r2SCAN predicts that Dy2RuB6 (dysprosium ruthenium boride) (Pbam) has a formation energy per atom of -0.8 eV per atom.

r2SCAN gives Ca3P3N7 (P2/c) a formation energy per atom of -1.2 eV per atom.